Simulation summary

PbSn₂ZnTe₄ [P4mm, No. 99], at 2 GPa by DFT (r2SCAN) -> DOS within ~0.2 eV of E_F 0.164 states/eV per atom
Ga₂GeN [P6₃/mmc, No. 194], at 3 GPa by DFT-PBEsol -> DOS within ~0.2 eV of E_F 0.339 states/eV per atom
Hf₂Mn₃Ir [R3̄m, No. 166], ↑↑ spin arrangement by DFT (r2SCAN) -> DOS within ~0.2 eV of E_F 0.686 states/eV per atom, degree of spin polarisation around E_F 32.38 %, maximum local spin moment 2.268 μB
V₃Nb₃Ge₂Si [P6̄2m, No. 189], at 10 GPa by DFT-PBEsol -> DOS within ~0.2 eV of E_F 1.060 states/eV per atom, degree of spin polarisation around E_F -16.19 %, maximum local spin moment 0.407 μB